First-principles data

We ran LDA on the (10-10) facet of aluminium nitride (d_slab = 8.1 Å) and found that its ionization potential is 5.89 eV. Measurements on AlN (P63mc) find an ionisation energy of 9.5 eV (air-exposed epitaxial film, unchanged after sputter and anneal, synchrotron ARUPS). When the (010) facet of orthorhombic Ti2N2O (Cmc2_1, #36) (d_slab = 12.1 Å) is calculated with PBEsol+U, the ionization potential is 4.29 eV. We ran HSE06@PBE on a two-dimensional crystal of monoclinic WMoS4 (C2/m, #12) (1L) and found that its ionization potential is 5.97 eV. When the (11-20) facet of trigonal Hg2SeTe (P3m1, #156) (d_slab = 4.4 Å) is calculated with HSEsol, the ionization potential is 5.74 eV. When the (11-20) facet of rhombohedral CdMnSSe (R3m, #160) (d_slab = 3.8 Å) is calculated with LDA (remark: not the ground state), the ionization potential is 4.86 eV. We ran PBEsol on the (11-20) facet of rhombohedral InGa2Al2As5 (R3m, #160) (d_slab = 6.2 Å) and found that its ionization potential is 5.17 eV. When a two-dimensional crystal of rhombohedral dibismuth triselenide (R-3m, #166) (1L) is calculated with LDA, the ionization potential is 6.09 eV. When a two-dimensional crystal of rhombohedral MoSeTe (R3m, #160) (2 layers thick) is calculated with HSE06@PBE (remark: doubtful), the ionization potential is 4.27 eV. We ran r²SCAN+D3(BJ) on a two-dimensional crystal of monoclinic AsP (C2, #5) (2 layers thick) and found that its ionization potential is 4.56 eV. When the (11-20) facet of rhombohedral LiScS2 (R-3m, #166) (d_slab = 7.4 Å) is calculated with HSE06, the ionization potential is 6.08 eV. We ran PBEsol on a (110)-cut slab of indium monoarsenide (roughly 9 Å in thickness, outermost As sites occupied by Sb) and found that its ionization potential is 4.47 eV. When the (100) surface of SnGeO4 (Pmn21) (4.6 Å film) is calculated with PBEsol+D3(BJ), the ionization potential is 6.72 eV. We ran r²SCAN+rVV10 on a two-dimensional crystal of rhombohedral BiSbTe3 (R3m, #160) (1L) (remark: doubtful) and found that its ionization potential is 5.33 eV. We ran PBE+D3(BJ) on a two-dimensional crystal of monoclinic W3S5Se (Cm, #8) (2 layers thick) (remark: doubtful) and found that its ionization potential is 4.93 eV. When the (110) facet of zinc blende cadmium(II) selenide (d_slab = 8.8 Å) is calculated with HSE06@PBE, the ionization potential is 6.29 eV. In the lab, CdSe (wurtzite, P63mc) shows an ionisation energy of 6.62 eV ((110) face, photothreshold). When a two-dimensional crystal of alpha-anhydrous magnesium chloride (3 layers thick) is calculated with PBE+D3(BJ), the ionization potential is 8.11 eV. When a two-dimensional crystal of VReSe4 is calculated with HSE06, the ionization potential is 5.53 eV. When the (100) facet of cristobalite silicon(IV) oxide (P4_12_12, #92) (d_slab = 10.1 Å) is calculated with PBEsol, the ionization potential is 7.05 eV. In the lab, SiO2 (amorphous) shows an ionisation energy of 9.4 eV. When the (11-20) facet of trigonal InAlP2 (P3m1, #156) (d_slab = 14.0 Å) is calculated with r²SCAN, the ionization potential is 5.53 eV. When the (11-20) facet of trigonal Cd2SeTe (P3m1, #156) (d_slab = 4.5 Å) is calculated with HSE06, the ionization potential is 6.27 eV. When the (100) facet of tetragonal Li2PbGeS4 (I-42m, #121) (d_slab = 16.2 Å) is calculated with LAK, the ionization potential is 6.62 eV. When a sheet of In2Sb4Se6Te3 is calculated with HSE06, the ionization potential is 5.73 eV. When the (10-10) surface of Mg3Cd3S3Te2Se (P31m) (6.5 Å film) is calculated with RPBE, the ionization potential is 5.70 eV. We ran PBE on a two-dimensional crystal of ScSbS3 (remark: doubtful) and found that its ionization potential is 6.70 eV.